Computed values

crystal  space group  case  functional  result
RbYS2  R-3m  electron carriers  HSE06+SOC  S (900 K, doping 1e+18 cm⁻³) -676 uV/K; S (900 K, doping 1e+19 cm⁻³) -478 uV/K; S (900 K, doping 1e+20 cm⁻³) -283 uV/K; S (900 K, doping 1e+21 cm⁻³) -114 uV/K
Hf2TiN  Immm  -  r2SCAN  plasma frequency 3.7 eV; root-mean-square Fermi velocity 0.43 ×10⁶ m/s; spin-summed density of states at the Fermi energy 0.45 per eV per atom; λe-ph 0.32; transport electron-phonon coupling constant 0.36; median phonon energy weighted by α_tr²F(ω)/ω 16 meV
Sr3Ga2O6  I4/mmm  electron carriers  HSE06+SOC  S (600 K, doping 1e+18 cm⁻³) -484 uV/K; S (600 K, doping 1e+19 cm⁻³) -290 uV/K; S (600 K, doping 1e+20 cm⁻³) -122 uV/K
Na4Ga3Si3O12Br  P-43n  at 600 K  r2SCAN  lattice thermal conductivity 1.5 W/m-K; lattice thermal conductivity κl in the absence of isotopic disorder 1.5 W/m-K; κ_lat (grain size 100 nm) 1.2 W/m-K; phonon thermal diffusivity Dph 0.66 mm²/s; volumetric specific heat at constant volume 2.34 MJ/(m³ K); specific-heat-weighted anharmonic phonon linewidth in percent of frequency 5.9